[PBEsol] Tl5Te2Br in I4/mcm, neutral Tl vacancy (12-fold site), 32-atom cell, from the pure elements (remark: doubtful: a label or description may not fit the structure that was computed): formation energy = 0.79 eV